Computed values

compound & symmetry & system & theory & remark & result & experiment \\
\hline
wurtzite boron monophosphide & P6$_{3}$mc, no. 186 & Cr$_{B}$, 1/36 substitution & HSE06 & - & calculated widest DOS gap near the Fermi level E$_{F}$ 0.217 eV; calculated E$_{LUMO}$ − E$_{HOMO}$ 0.000 eV; M$_{tot}$ per cell 3 Bohr magnetons; maximum spin magnetic moment on a single atom 2.736 Bohr magnetons & undoped BP (zinc blende, F-43m): band gap 2.0 eV \\
ordered In$_{0.375}$Al$_{0.625}$P$_{0.125}$As$_{0.875}$ & R3m, no. 160 & neutral V$_{Al}$ (site 5 of 5), 48 atoms per supercell & r2SCAN & - & mean radial displacement of the defect's first coordination shell (positive outward) -0.035 angstrom; maximum change in position of a host atom 0.080 angstrom & - \\
Rh$_{2}$ZrSc & Fm-3m, no. 225 & Nb$_{Zr}$, 1/8 substitution & PBEsol & - & N(E) within ~0.4 eV of E$_{F}$ 0.804 states/eV per atom & - \\
Mo$_{2}$FeKO$_{8}$ & P-3m1, no. 164 & (10-10) surface plane, 4.9 Å slab & vdW-DF2 & doubtful: it includes the strain energy of another functional's geometry & surface formation energy 1.6 J m⁻² & - \\
TlSe-type In$_{0.5}$Ga$_{0.5}$Se & - & neutral V$_{Ga}$, 32-atom cell, μ$_{i}$ = μ$_{i}$(pure element) & r2SCAN & - & energy of formation 3.3 eV & - \\
YOCl & R-3m & S substituting for Cl, 1 in 8 & r2SCAN+D3(BJ) & - & M$_{tot}$ per cell 1 Bohr magnetons & - \\
ordered Cd$_{0.125}$Hg$_{0.125}$Zn$_{0.75}$Se & P-42m, no. 111 & - & r2SCAN & - & E$_{form}$ -0.7 eV/atom & - \\
ordered W$_{0.6}$Mo$_{0.4}$S$_{1.4}$Se$_{0.6}$ & Cm, no. 8 & P$_{S}$ (site 5 of 7), 1/14 substitution & r2SCAN+D3(BJ) & - & ΔE$_{sub}$ 1.9 eV & - \\
ordered In$_{0.2}$Ga$_{0.8}$P & I-4m2, no. 119 & (100) surface plane, 7.8 Å slab & r2SCAN & - & surface formation energy 0.8 J m⁻² & - \\
FeCa$_{6}$N$_{5}$ & P6$_{3}$/mcm, no. 193 & neutral Fe$_{Ca}$, 24 atoms per supercell & r2SCAN+rVV10 & - & spin polarization near the Fermi level 91.93 %; M$_{tot}$ per cell 10 Bohr magnetons; maximum spin magnetic moment on a single atom 3.109 Bohr magnetons & - \\
Al$_{2}$IrLa & R3m, no. 160 & In$_{Al}$ (site 2 of 2), 1/16 substitution & r2SCAN & - & ΔE$_{sub}$ 0.5 eV & - \\
Sn$_{2}$AlLa$_{9}$ & P4/mmm, no. 123 & Sb$_{Sn}$, 1/4 substitution & vdW-DF3-opt1 & doubtful: it includes the strain energy of another functional's geometry & ΔE$_{sub}$ -0.5 eV & - \\